Simulation summary

Na on the Hf site (NaHf) in m-hafnium dioxide (total spin moment of 1 μB in the 0 charge state and 0 μB in the -1 charge state, with a metastable structure in the 0 charge state) was studied in HISS (remark: such barriers missed their lab check, and real ones can be far lower), where its classical e⁻ capture barrier (CCD curve crossing, q_initial = 0) equals 2.11 eV and its Marcus electron-capture barrier, q = 0 equals 1.79 eV.